compound & space group & system & theory & remark & result & measured \\
\hline
CoB & Cmcm & +3.38% shear strain between [010] and [100] & DFT-HSE06 & - & lowest optical phonon at the zone centre (negative if imaginary) 163.1 cm⁻¹ & - \\
Ta-Ni-Cu compound TaNiCu4 & F-43m & - & DFT-HSE06 & - & bulk modulus 179 GPa & - \\
Pb4CdS3Se2 & I4mm & - & MACE-MPA-0 (machine-learned potential) & - & lowest optical phonon at the zone centre (negative if imaginary) -30.26 cm⁻¹ & - \\
BeHg2TeSe2 & Cmc2_1 & - & LAK & doubtful: it includes the strain energy of another functional's geometry & formation energy -0.21 eV per atom & - \\
Ca-Mg-Al compound Ca2Mg3Al & R-3m & - & DFT-r2SCAN & - & resistivity times mean free path, ρλ (along c) 12.15 10⁻¹⁶ Ω m² & - \\
LiSrCuCl3F3 & P1 & - & DFT (LDA) & not the ground state & density of states within about 0.4 eV of the Fermi level 0.355 states/eV per atom; spin polarisation near the Fermi level -23.93 %; largest spin moment on one atom 0.778 μB & - \\
SiC & P42/mnm & -1% uniaxial strain along [100] & DFT-PBEsol & - & lowest optical phonon at the zone centre (negative if imaginary) 138.6 cm⁻¹; mean lattice thermal conductivity at 300 K 402.6 W/(m K); lattice thermal conductivity across the c axis at 300 K 343.2 W/(m K); lattice thermal conductivity along the c axis at 300 K 521.5 W/(m K); mean lattice thermal conductivity at 300 K with a single isotope of each element 440.4 W/(m K) & unstrained SiC (4H, P63mc): thermal conductivity 345 W/(m K) (single crystal, along c, 300 K, semi-insulating); unstrained SiC (6H, P63mc): thermal conductivity 4.9 W/(cm K) (in the basal plane, 298 K); unstrained SiC (phase not stated): thermal conductivity 4.9 W/(cm K) (substrate) \\
YCoBN & P4/nmm & - & DFT-PBEsol & - & formation energy -1.20 eV per atom & - \\
HfGe (hafnium germanide) & P6_3/mmc & NiAs-type input structure & RPA@r²SCAN & - & formation energy -0.49 eV per atom & - \\
Sc4Sb3Se & Pm-3m & in the Sc4As3Se lattice & BEEF-vdW & - & density of states within about 0.2 eV of the Fermi level 0.271 states/eV per atom & - \\
CO2 & C2 & -3% biaxial strain in the (001) plane & DFT-HSE06 & - & calculated smallest direct gap 10.29 eV & - \\
Sn2Cd3SeTe4 & R-3m & - & r²SCAN+rVV10 & - & formation energy -0.39 eV per atom & - \\